Compound & Symmetry & Case & Method & Remark & Result \\
\hline
ordered W₀.₂Mo₀.₈Rh & P4/mmm, No. 123 & palladium at the rhodium position (Pd_Rh) (site 3 of 3), 5% Pd & GGA-PBEsol & - & density of states within about 0.4 eV of the Fermi energy 0.653 states/eV per atom \\
ordered InTe₀.₅S₀.₅ & R3m, No. 160 & 2D form, 2 layers & DFT-LDA & doubtful & valence band maximum below the vacuum level 5.89 eV \\
Ga1 In1 S2 Se1 & Cmc2₁, No. 36 & 2D form, 2 layers & r²SCAN+D3(BJ) & - & electron affinity χ 4.52 eV \\
ordered Nb₂W₀.₅Mo₂.₅ & P4/mmm, No. 123 & - & vdW-DF3-opt2 & - & density of states within about 0.2 eV of the Fermi energy 0.606 states/eV per atom \\
(1 1 0)-oriented Ru1 Ta3 surface & Fm-3m, No. 225 & 4.5 Å film & r²SCAN & doubtful & density of states within about 0.2 eV of the Fermi energy 0.738 states/eV per atom \\
Al3 Cu2 Ru1 & P4/mmm, No. 123 & - & r²SCAN & - & atomic volume 13.1 Å3/atom \\
(10-10)-oriented Ag1 Al3 Ge2 Y3 surface & P-62m, No. 189 & 6.0 Å film & HSE & - & calculated energy gap 0.00 eV \\
Al4 Fe8 U1 & I4/mmm, No. 139 & cobalt at the iron position (Co_Fe) (site 2 of 2), 12.5% Co & r²SCAN & doubtful & density of states within about 0.4 eV of the Fermi energy 0.701 states/eV per atom; spin polarization ratio near the Fermi energy -40.47 %; total spin magnetic moment of the cell 14.7 μB; highest spin moment of any atom 2.661 μB \\
(1 0 1)-oriented Cu1 Sn4 surface & P4/nbm, No. 125 & 6.4 Å film & GGA-PBEsol & - & specific surface energy 0.53 J m⁻² \\
ordered Ba₁.₅Sr₀.₅CuAsO & Pm, No. 6 & - & MACE-MPA-0 (machine-learned potential) & - & atomic volume 23.9 Å3/atom \\
(1 0 0)-oriented Cu2 Fe1 In1 Se4 surface & I-42m, No. 121 & 8.5 Å film & GGA-PBEsol & - & density of states within about 0.2 eV of the Fermi energy 0.554 states/eV per atom; spin polarization ratio near the Fermi energy 7.15 %; highest spin moment of any atom 3.116 μB \\
(11-20)-oriented Gd1 O1 P1 Zn1 surface & R-3m, No. 166 & 7.8 Å film & r²SCAN & - & total magnetic moment per atom 1.75 μB per atom \\
Sb1 Sn1 Te3 & P2₁/m, No. 11 & phosphorus at the antimony position (P_Sb), 1 in 8 & r²SCAN & - & density of states within about 0.4 eV of the Fermi energy 0.387 states/eV per atom \\
Nb1 O4 V1 & Pmma, No. 51 & - & PET-OMat-S (machine-learned potential) & - & B0 94 GPa \\
Co3 Cr1 & P4/mmm, No. 123 & iridium at the cobalt position (Ir_Co) (next to 8 Co and 4 Cr), 1 in 24 & r²SCAN & doubtful & lattice constant a 2.518 Å; c-axis lattice parameter 7.255 Å; ⟨d⟩ from the doped site to its 12 NNs 2.578 Å; ΔV/V (per-atom volumes) 5.254 % \\
(10-10)-oriented Be3 Cd2 Se3 Te3 Zn1 surface & P31m, No. 157 & 6.1 Å film & GGA-PBEsol & - & specific surface energy 0.37 J m⁻² \\